HfS4Sn (space group No. 164), +2.4% biaxial strain parallel to (0001), zero out-of-plane strain / GW (G0W0@PBE) / calculated energy gap: 1.9 eV
CdSSeSn (space group No. 123) / GGA-PBE / heat of formation: -0.4 eV per atom
magnesium tin nitride (space group No. 156) / PET-MAD-S 1.6 (machine-learned potential) (remark: without LO-TO splitting) / highest-frequency Γ mode without LO–TO splitting: 685 cm⁻¹
PbS, sheet, on the lattice of SnS / HSE06@PBE / calculated Eg (direct): 2.023 eV
FeLa2O6Ti (space group No. 225) / HSE06 hybrid DFT / max. atomic spin moment ms: 3.726 μB
zinc-blende AlAs (space group F-43m) / GGA-PBE / ⟨ε∞⟩: 9.588; vs measured: electronic permittivity = 8.2 (zinc-blende)
Al4NP3 (space group No. 160) / r2SCAN meta-GGA / calculated energy gap: 0.9 eV
Au2P3 (space group No. 12), ε_[001] = +1.5%, uniaxial / HSE06 hybrid DFT (remark: doubtful: the gap is so narrow that the bands may be crossed or inverted) / calculated Eg (direct): 0.566 eV
O2SnZn (space group No. 99) / r2SCAN+D3(BJ) / direction-averaged hole mass mh (harmonic mean): 1.605 m₀
MoN3W2 (space group No. 139), external pressure of 4 GPa / r2SCAN meta-GGA / unit cell dimension a: 2.889 Å / lattice parameter c: 14.62 Å / ρ_calc: 13.77 g/cc / mean nearest-neighbor separation: 2.116 Å / shortest W–neighbor distance in the first coordination shell: 2.152 Å / maximum distance from W to its first-shell neighbors: 2.228 Å
Co2Fe (space group No. 164) / GGA-PBE / DOS within ~0.2 eV of EF: 0.961 states/eV per atom / average vF: 3.170 10⁵ m/s / spin polarization near the Fermi level: -66.55 % / max. atomic spin moment ms: 2.539 μB
CsI6RbSn (space group No. 216), ε_[111] = +1.5%, uniaxial / GGA-PBE / average volume per atom: 49 Å³ per atom
Co2Ge3Pt2Si (space group No. 6) / PET-OMat-S (machine-learned potential) (remark: without LO-TO splitting) / highest-frequency Γ mode without LO–TO splitting: 376 cm⁻¹
Na4AsBr (space group I4/mmm), -3% biaxial strain in the (001) plane, other dimensions held / GGA-PBE / mean nearest-neighbor separation: 3.008 Å / shortest As–neighbor distance in the first coordination shell: 3.008 Å / maximum distance from As to its first-shell neighbors: 3.008 Å
Pt2SeTe3 (space group No. 1) / GGA-PBEsol / average volume per atom: 23 Å³ per atom
AgCu (space group No. 123), ε_[001] = +3%, uniaxial / GGA-PBEsol (remark: doubtful: the k-mesh, or the interpolation on it, may be too coarse) / E_strained − E_unstrained: 2.090 meV atom⁻¹ / tension-positive uniaxial stress: 2.425 GPa
MoTa3 (space group No. 123), (001) biaxial strain, ε = -0.75% / PET-OMAD-S (machine-learned potential) (remark: without LO-TO splitting) / highest-frequency Γ mode without LO–TO splitting: 209 cm⁻¹
Mg6S2SeTe3 (space group No. 8) / GGA-PBEsol / calculated energy gap: 2.1 eV
TiMo3Se3Te5 (space group P3m1), -1.5% biaxial strain in the (0001) plane / optB88-vdW / DOS within ~0.4 eV of EF: 0.338 states/eV per atom
TiMoCo2Si2 (space group Pmc21) / SevenNet-0 (machine-learned potential) / average volume per atom: 13 Å³ per atom
Cd2HoMn9 (space group No. 194) / GGA-PBE / unit cell dimension a: 5.096 Å / lattice parameter c: 15.76 Å
vanadium diselenide, two-dimensional crystal, with the lattice vectors of NbSe2 / MACE-MPA-0 (machine-learned potential) / lowest ω_opt(Γ) (< 0 if imaginary): 100.7 cm⁻¹
GeO4Sn (space group No. 65), (010) biaxial strain, ε = +1.5% / GW (G0W0@PBE) / calculated Eg (direct): 1.529 eV
Al4As2PSb (space group No. 6), ε_[001] = +0.8%, uniaxial / MACE-MPA-0 (machine-learned potential) / E_strained − E_unstrained: 0.440 meV atom⁻¹ / tension-positive uniaxial stress: 0.736 GPa